Computed values

Task: estimate the PBEsol on rescaled r2SCAN geometries result for C trapped at a vacancy of Ta in TaN (P-62m) (the lowest of the inequivalent Ta sites, C next to 1 N, host N displaced off the lattice sites, including the vacancy's formation, C taken from diamond, removed Ta referred to the pure element) (remark: not checked against measurements; a site further from the vacancy may bind it more).
Answer: solution energy (without zero-point energy) 5.73 eV